DD-r2SCANH gives orthorhombic Ca2Si an Eg^dir − Eg (DD-r2SCANH) of 0.00 eV.